Crystal	Space group	System	Functional	Result
ScGaAl2S6	C2/c	at 300 K	r2SCAN	lattice thermal conductivity (a) 1.1 W/(m K); lattice thermal conductivity (b) 1.1 W/(m K); lattice thermal conductivity (c) 1.6 W/(m K)
In2CrF6	P-1, No. 2	evaluated at temperature T = 300 K	r2SCAN+U	lattice thermal conductivity (a) 1.7 W/(m K); lattice thermal conductivity (b) 1.2 W/(m K); lattice thermal conductivity (c) 2.0 W/(m K)
Mg2Co3CrS8	R-3m, No. 166	evaluated at temperature T = 600 K	r2SCAN	lattice thermal conductivity (a) 9.1 W/(m K); lattice thermal conductivity (b) 9.1 W/(m K); lattice thermal conductivity (c) 9.4 W/(m K)
SrPt(BO3)2	R-3, No. 148	evaluated at temperature T = 300 K	r2SCAN	lattice thermal conductivity 10 W/(m K); isotopically pure lattice thermal conductivity 10 W/(m K); lattice thermal conductivity in 100 nm grains 6.2 W/(m K); lattice thermal diffusivity 4.5 mm²/s; isochoric heat capacity 2.26 MJ/(m³ K); heat capacity weighted anharmonic linewidth percent of frequency 1.1